DFT results

r2SCAN gives Ag at the Ir(111)/3C-SiC(111) coincidence interface with Si-terminated SiC (1 solute per 0.77 nm², 4:3 surface unit cell match, twist angle 30°, SiC strain 1.9% and 1.9%) (remark: not checked against measurements; an idealized interface, with no sites tried inside the SiC; the conductor would break within itself first; includes a transfer of charge that parted faces wouldn't have) an E_seg,FS (solute, bulk Ir substitutional site to SiC fracture surface, negative if bound) of -1.36 eV.

r²SCAN+rVV10 predicts that W impurity at the coincidence-matched Ir(111)/bilayer-graphene heterointerface (solute density one per 0.83 nm², 13:16 coincidence cell, 13.9° rotation, graphene strained by -0.5% and -0.5%) (remark: not checked against measurements; an idealized interface, with no sites tried inside the graphene) has a free-surface segregation energy in iridium, solute on the Ir fracture surface, referenced to a bulk substitutional site (negative if bound) of -0.40 eV.

r2SCAN gives Ge at the Σ11 (113)[1-10] symmetric tilt grain boundary in fcc Ir (one solute atom per 0.86 nm²) (remark: not checked against measurements) a ΔE_seg,FS from substitutional bulk Ir, minimum-energy site on either fracture surface, negative if bound of -2.69 eV.